With r²SCAN, we obtain for intermetallic Mg2Ir3Sn2 (space group R-3m, No. 166) a DOS at EF with SOC of 0.50 per eV per atom.
Calculations on the lanthanum yttrium zinc silicide LaY2Zn4Si4 (space group Immm, No. 71) with r²SCAN yield a reflectance dip wavelength of 500 nm and a reflectance at the dip of 47 %.
With r²SCAN, we obtain for the platinum arsenide PtAs (space group P-3m1, No. 164) a volume-specific absorption cross-section σ_abs/V of a small sphere in H₂O (400–700 nm) of 15 μm²/μm³ and a volume-specific absorption cross-section σ_abs/V of a small sphere in H₂O (700–1350 nm) of 5.7 μm²/μm³.
With r2SCAN+U, we obtain for NpBr3 (neptunium(III) bromide) (space group P6_3/m, No. 176) a μ0M of 0.38 T.